When single copper atom on free-standing graphene with a divacancy whose 4 rim carbons each carry one H is calculated with rev-vdW-DF2 on r2SCAN+rVV10 geometries (remark: not checked against measurements), the out-of-plane migration barrier through the layer from the landing site is 0.96 eV.
We ran hybrid DFT (HSE06) on a Hf-for-Al substitution in monoclinic GaAl$_{7}$N$_{8}$ (Cm) (atomically ordered alloy, substitution at the 4b Wyckoff site, 4 neighbouring N atoms, average site–N distance 1.89 Å) (remark: a lower state may be missing; this method missed its lab check on levels) and found that its zero-phonon energy for hole capture at a centre of charge 0 is 4.75 eV, its lattice reorganization energy λ (h⁺ capture, initial q = 0) is 1.06 eV, its average phonon energy for hole capture in charge state 0 is 73 meV, its Huang–Rhys factor S (lower bound, hole capture, q = 0) is 14.7, its classical hole capture barrier from the configuration coordinate diagram (initial charge 0) is 3.19 eV and its E$_{em}$ (radiative h⁺ capture, initial charge 0) is 3.69 eV.
We ran B2GP-PLYP-D3(BJ)//ωB97X-D3(BJ) on the removal of one oxygen atom from an isolated HNCO molecule to leave HNC (parent molecule: isocyanic acid) (remark: not checked against measurements) and found that its energy required to break the bond at T = 0 K is 5.78 eV.
We ran transition-state theory on rev-vdW-DF2//r2SCAN+rVV10 on the reaction [C5H7O2]* + Ru(tmm)(CO)3 → [C5H7O2]Ru(tmm)(CO)2* + CO (Ru(tmm)(CO)3 = tricarbonyl(trimethylenemethane)ruthenium) at a full inhibitor layer of acetylacetone (enol) (bound by Hacac → C5H7O2* + ½ H2; 3.3 per nm²), less one molecule per cell, on clean molybdenum (110) surface (1.54 nm² surface unit cell, gas-phase pressure of 10 Pa) (remark: not checked against measurements; from a constrained structure, not a true saddle; the constraint may raise the top; with estimated vibrations) and found that its log10 of the net rate per site in s⁻¹ at 150 °C, for this reaction in the absence of competing ones is -10.8, its log10 of the net rate per site in s⁻¹ at 250 °C, for this reaction in the absence of competing ones is -9.3 and its log10 of the net rate per site in s⁻¹ at 350 °C, for this reaction in the absence of competing ones is -8.3.
When an isolated pair of neutral Ni and W atoms (lowest electronic state found, relative to the separate atoms) is calculated with scalar-relativistic Hartree-Fock (remark: not checked against measurements; lacks spin-orbit coupling, which matters here), the interaction energy at a separation of 1 Å is 140.2 eV, the interaction energy at a separation of 1.1 Å is 86.10 eV, the interaction energy at a separation of 1.2 Å is 54.13 eV, the interaction energy at a separation of 1.3 Å is 35.21 eV, the interaction energy at a separation of 1.4 Å is 24.00 eV and the interaction energy at a separation of 1.5 Å is 17.20 eV.
When La-substituted BaTiO$_{3}$ perovskite (2 La replacing Ba, 1 Ba vacancy, 8-f.u. cell) (minimum-energy configuration among those sampled, fully optimized, Cm symmetry, a ≤ b ≤ c in pseudocubic notation) is calculated with r2SCAN+rVV10 (remark: not checked against measurements; functionals disagree on how polar it is; includes local shifts around the defects), the avg. Ti polar shift ∥ a is 0.056 Å, the b component of the average Ti polar displacement is 0.076 Å and the average Ti polar off-centering along c is 0.076 Å.
When TiI3 adspecies on the Si termination of C54 TiSi2(111) is calculated with r2SCAN+rVV10//rev-vdW-DF2 (remark: the same calculation in rev-vdW-DF2 missed its lab check on binding energies), the harmonic ΔG$_{ads}$ at 200 °C, 10 Pa is -1.38 eV, the harmonic ΔG$_{ads}$ at 300 °C, 10 Pa is -1.10 eV and the harmonic ΔG$_{ads}$ at 400 °C, 10 Pa is -0.83 eV.
We ran HSE06 (partly with r2SCAN force constants) + T-matrix and Boltzmann transport on interstitial Cu in 3C-SiC (F-43m) (charge +1, no free-carrier scattering, 1e20 defects/cm³) (remark: the same calculation in r2SCAN missed its lab check on dopants that give free carriers; the defect's scattering is probably a little low; may not be converged in the phonon mesh) and found that its 300 K lattice thermal conductivity with phonon MFPs boundary-limited to 20 nm is 31.1 W/(m K), its 300 K lattice thermal conductivity with phonon MFPs boundary-limited to 100 nm is 68.9 W/(m K) and its 300 K lattice thermal conductivity with phonon MFPs boundary-limited to 1000 nm is 113 W/(m K).
When the reaction Co(CH2CHCH2)(CO)3(g) + 2 SiH3N(CH3)2(g) → CoSi2(s) + 2 CH3NCH2(g) + 3/2 C2H2(g) + 3 CO(g) + 5 H2(g) is calculated with r2SCAN+rVV10//rev-vdW-DF2 (remark: this method missed its lab check, putting depositions too far uphill), the reaction energy without zero-point or thermal corrections is 7.80 eV, the ΔG at 200 °C with each gas at 1 bar is 1.54 eV, the ΔG at 300 °C with each gas at 1 bar is 0.44 eV and the ΔG at 400 °C with each gas at 1 bar is -0.67 eV.
When Mg-doped monoclinic HfO$_{2}$ (P21/c) with Mg on 6.25% of cation sites and charge-compensating vacancies on 3.12% of O sites (in-plane lattice fixed to the polar phase's (001) plane at 0% biaxial strain, most stable orientation of this phase, one Hf$_{30}$Mg$_{2}$O$_{62}$ special quasirandom structure) is calculated with r2SCAN+rVV10 (remark: not checked against measurements), the mean static dielectric constant at fixed strain is 16.5, the ε$_{⊥}$ at constant strain (long axis ∥ film normal, twofold axis in the film plane) is 14.4, the tr(ε$_{∞}$)/3 is 4.46, the smallest principal component of the clamped static dielectric tensor is 14.2, the intermediate principal static κ at fixed strain is 17.5 and the maximum principal value of the clamped static dielectric tensor (constant strain) is 17.7.
When the gas-phase reaction CH3CHCHN(CH3)CH3 → HN(CH3)2 + CH3CCH is calculated with rev-vdW-DF2//PBE0-D3(BJ) (remark: not checked against measurements), the molar reaction enthalpy at 298 K is 156.3 kJ mol⁻¹.
We ran PBE0-D3(BJ)/SMD//B3LYP-D4 on the aqueous reaction SiF$_{2}$NH(SiH$_{2}$NH)$_{2}$ (ring cluster model of silicon nitride) + H$_{3}$O⁺ with acid hydrolysis of the Si–N bond at SiF$_{2}$-NH (1 M etchant, 3 more waters treated explicitly, associative channel) (remark: this method missed its lab check) and found that its ΔG(separated reactants → reactant complex) at 25 °C is 32.6 kJ mol⁻¹, its G(TS1) − G(separated reactants) for Si–O formation at 25 °C is 63.9 kJ mol⁻¹, its relative Gibbs energy of intermediate 1 (adduct, 25 °C, separated reactants = 0) is 48.1 kJ mol⁻¹, its second-intermediate free energy referenced to the free reactants (adduct, 25 °C) is 47.7 kJ mol⁻¹, its free energy of the third transition state (2 hydrogen transfers) relative to the isolated reactants at 25 °C is 54.6 kJ mol⁻¹ and its G(INT3, adduct) − G(separated reactants) at 25 °C is 17.1 kJ mol⁻¹.